First-principles data

Ca-doped tetragonal (P42/nmc) ZrO2 with Ca on 6.25% of cation sites and compensating vacancies on 3.12% of O sites, clamped to the polar phase's (111) plane at -2% biaxial strain, in its own lowest orientation, one quasi-random Zr30Ca2O62 cell by DFT-PBEsol (remark: the same calculation in r2SCAN+rVV10 missed its lab check; the tetragonal cell is distorted, and is tetragonal only on average) → εr^S (static, mean) 38.6, out-of-plane static dielectric constant (constant strain, fourfold axis ~55° from the surface normal) 40.8, lowest principal static dielectric constant at constant strain 27.6, intermediate principal static dielectric constant (strain-clamped) 39.8, largest principal static εr at constant strain 48.4
Ti-doped t-HfO2 (P42/nmc, 6.25% Ti on cation sites), clamped to the polar phase's (111) plane at -1% biaxial strain, in its own lowest orientation, one quasi-random Hf30Ti2O64 cell by DFT (LDA) (remark: the same calculation in r2SCAN+rVV10 missed its lab check; the tetragonal cell is distorted, and is tetragonal only on average; linear only in small fields) → εr^S (static, mean) 35.3, out-of-plane static dielectric constant (constant strain, fourfold axis ~55° from the surface normal) 32.3, lowest principal static dielectric constant at constant strain 19.5, intermediate principal static dielectric constant (strain-clamped) 37.2, largest principal static εr at constant strain 49.1
m-phase HfO2 (P21/c), Si dopant at 3.12% of cation sites, non-charge-compensated O vacancies at 3.12% of O sites, stress-free, one quasi-random Hf31SiO62 cell by hybrid DFT (HSE06) (remark: not checked against measurements) → εr^S (static, mean) 17.8, average high-frequency dielectric constant ε∞ 4.53, lowest principal static dielectric constant at constant strain 14.5, intermediate principal static dielectric constant (strain-clamped) 17.5, largest principal static εr at constant strain 21.4
rutile TiO2 with 3 Ga for Ti and 1 interstitial Ga in 16 formula units, lowest arrangement found, stress-free, space group P1, the ideal rutile cell's axes a ≤ b, single domain at 0 K and fixed strain by DFT (LDA) (remark: the same calculation in r2SCAN+rVV10 missed its lab check; the rutile cell can't hold a distortion that may lower it; undoped rutile TiO2 comes out much too soft) → mean static dielectric constant ε0 45.0, static relative permittivity along the a axis 44.7, static dielectric tensor component εbb 38.2, static εr along c 52.2